crystal, system, method, remark, result
hydroxylated monoclinic-HfO₂(1̄11) carrying 2.3 terminal and 2.3 bridging OH/nm², "recoil ejection of H from the surface, outermost H atom with 1 H-O bond to the surface, 5.892 eV recoil along the outward surface normal, 1.31 nm² cell, 0 K, single trajectory", r2SCAN molecular dynamics, -, restoring force on the hydrogen atom at t = 1.69 fs 5.39 eV/Å; restoring force on the hydrogen atom at t = 3.93 fs 4.82 eV/Å; restoring force on the hydrogen atom at t = 8.69 fs 0.80 eV/Å; restoring force on the hydrogen atom at t = 16.61 fs 0.01 eV/Å; restoring force on the hydrogen atom at t = 24.5 fs 0.02 eV/Å
4H-SiC, "vanadium atom occupying a Si lattice site next to a Si-on-C antisite, 4H polytype, charge 0, spin 1/2, on the quasi-cubic site of C and the quasi-cubic site of Si, about C1 symmetry, nucleus: Si with 3 Si at 2.18 to 2.19 Å and 1 V at 2.28 Å, part of the defect, 2.28 Å from the atom with the most spin", PBEsol on HSE06 geometries, -, Voronoi spin population of the atom 0.002 electrons
reaction Si(CH3)3(OCH(CH2N(CH3)2)(CH3))* → Si(CH3)2(OCH(CH2N(CH3)2)(CH3))* + CH3* on Ni(111), -, harmonic transition-state theory on optB88-vdW//rev-vdW-DF2, the same calculation in rev-vdW-DF2 missed its lab check on barriers, log10 of the forward rate coefficient in s⁻¹ at 200 °C -7.8; log10 of the forward rate coefficient in s⁻¹ at 300 °C -4.4; log10 of the forward rate coefficient in s⁻¹ at 400 °C -2.0; log10 of the reverse reaction rate per site in s⁻¹ at unit coverages and 300 °C -6.5; log10 of the reaction probability per gas-surface collision at 300 °C -9.5
a-Ga-Zn-O (cation ratio Ga:Zn = 2:1), "O atom (bonded to 2 Ga and 1 Zn; 3.88 Å from the defect) at interstitial H (charge -1; as a hydroxyl; nearest metals Zn at 2.3 Å, Ga at 2.4 Å, Ga at 2.5 Å, Zn at 2.6 Å and Ga at 3.3 Å)", r2SCAN, "not checked against measurements; a learned potential made the glass; it may ionize in a larger cell; metals trap two of the electrons; without the cell's charged background, about 0.2 eV higher per unit of positive charge; with the core hole its sign may differ", "O 1s XPS binding energy shift (initial-state approximation) referenced to the mean of all O sites in the defect-free film -0.40 eV; ΔEB(O 1s, initial state) with respect to the same site in the defect-free cell -0.42 eV"